{"formula": "saddle-point configuration for an inward P hop at the (Si,Ti)-terminated Ti5Si3(0001) surface", "case": "P coverage 2.1 atoms/nm², between the most stable surface site and the most stable subsurface site up to 2.15 Å deep", "xc": "rev-vdW-DF2", "vibrational frequency of P in the fixed host (lower of two modes across the path) [cm⁻¹]": 313, "vibrational frequency of P in the fixed host (higher of two modes across the path) [cm⁻¹]": 499}